First-principles data

PET-OMAD-S (machine-learned potential) predicts that AgSnF6 [P-1] (+3% biaxial strain in the (001) plane) (remark: without LO-TO splitting) has a highest-frequency Γ mode without LO–TO splitting of 580 1/cm.
PET-OMat-S (machine-learned potential) predicts that orthorhombic In$_2$S [Cmcm] (remark: without LO-TO splitting) has a highest-frequency Γ mode without LO–TO splitting of 137 1/cm.
HSE12 gives trigonal BaSrZn$_2$In$_2$ [P$\bar{3}$m1] (remark: without LO-TO splitting) a highest-frequency Γ mode without LO–TO splitting of 149 1/cm.
PET-OMat-S (machine-learned potential) predicts that orthorhombic Cs$_2$HgI [Cmcm] (constrained to the Cs$_2$HgBr lattice) (remark: without LO-TO splitting) has a highest-frequency Γ mode without LO–TO splitting of 79 1/cm.